Ru(acac)2(CO)2 adsorbed on Ru(10-15) precovered with 10.6 B per nm², 1.69 nm² cell, acac: acetylacetonate / rev-vdW-DF2 (remark: the surface itself rearranges; the search may have missed a lower arrangement of the layer) / q_Bader(ads): -0.24 e / adsorption-induced work function change: -0.52 eV / maximum harmonic vibrational wavenumber of the adsorbate: 3073 cm-1